Computed values

compound	space group	functional	volume per atom [Å³ per atom]
HfTiCN	P4/mmm	SevenNet-0 (machine-learned potential)	11.1